Si₂Ge≡Si• centre near the HfO2/SiO2/Si0.75Ge0.25(001) interface, Si0.75Ge0.25 pseudomorphically strained to Si, 0.4 Å into the Si0.75Ge0.25 from interface 1, the upper (001) face of Si0.75Ge0.25 against SiO2, total charge +1, reaction: Si-H + H in a bond of the channel → bare Si + H2 / HISS (remark: one path at one site in one model; the reactants have a lower arrangement; the same calculation in HSE06 missed its lab check) / energy of the initial state relative to the neutral dangling bond alone, H2 in the gas and a hole at the valence edge of Si0.75Ge0.25 -0.40 eV
SiCl(CH3)3 + SiH3N(CH3)2 → Si(CH3)3(N(CH3)2) + SiH3Cl ligand-transfer reaction in the gas phase / CCSD(T)//ωB97X-D3(BJ) (remark: not checked against measurements) / reaction enthalpy at 298 K 13.8 kJ/mol
elementary step CH3Cl* + * → CH3* + Cl* on Mo3Si(110) with Si termination / r2SCAN+rVV10//rev-vdW-DF2 (remark: the same calculation in rev-vdW-DF2 missed its lab check) / activation barrier from the adsorbed reactant 1.08 eV / energy of the transition state relative to the gas-phase reactant 0.51 eV
antipolar orthorhombic Hf0.5Zr0.5O2 (space group Pbca) in which aluminum and germanium substitute for 6.25% and 3.12% of the cations, respectively, and 1.56% of the oxygen sites are left empty to compensate, zero stress, one Zr15Hf14Al2GeO63 special quasirandom structure (SQS) / r²SCAN (remark: not checked against measurements) / energy relative to the polar Pca21 phase 18.9 meV per formula unit
A-type La2O3, In_i diffusion, path: the lowest for long-range travel within one plane, charge +1 / r²SCAN (remark: a rival form or path lies close; not checked against measurements) / migration barrier at a hydrostatic volume change of -1.5% 1.016 eV / migration barrier at a hydrostatic volume change of +1.5% 0.583 eV / migration barrier at -2% biaxial strain in the (001) plane 0.429 eV / migration barrier at +2% biaxial strain in the (001) plane 1.161 eV / migration barrier at -1% strain under uniaxial stress along [100] in the most favourable orientation 0.689 eV / migration barrier at +1% strain under uniaxial stress along [100] in the most favourable orientation 0.820 eV
the gas-phase dissociation MgMe(OH) → Mg(OH) + CH3 / B2GP-PLYP-D3(BJ)//ωB97X-D3(BJ) (remark: not checked against measurements) / bond dissociation energy at 0 K 2.65 eV
a-HfO2 with a surface OH coverage of 6.7 per nm², reaction OH* + toluidine → C7H8N* + H2O (toluidine = p-toluidine), 1.19 nm² of surface per supercell / ωB97M-V//r2SCAN+rVV10 (remark: not checked against measurements; one patch of a glass that a learned potential made) / reaction energy (from the separated reactants to the adsorbed products) -0.45 eV / reaction energy (from the separated reactants to the separated products) 0.43 eV / reaction energy (from the separated reactants to the separated products, with the surface annealed) 0.17 eV / desorption energy of the gaseous product 0.89 eV
SiH2N(CH3)2* dissociation into SiHN(CH3)2* and H* on the Si-terminated C49-TiSi2(021) surface (a < c < b) / r2SCAN+rVV10//rev-vdW-DF2 (remark: not checked against measurements) / reaction energy (each species adsorbed separately) -0.43 eV